DFT results

## Er on Si(001)
r2SCAN with HSE06 band edges results
remark: 4f levels left out
barrier height Φ_Bn: 0.0251 eV
barrier height Φ_Bp: 1.09 eV
experimental value: Er on Si: Schottky barrier for electrons 0.39 eV (n-type; contact is a silicide of the listed metal), Schottky barrier for holes 0.68 eV (p-type Si)

## Pt(100)/SnO(001) interface
r2SCAN+rVV10 with HSE06 band edges results
remark: this method failed a lab check: a barrier's change between two metals on one substrate
barrier height Φ_Bn: 0.188 eV
barrier height Φ_Bp: 0.0539 eV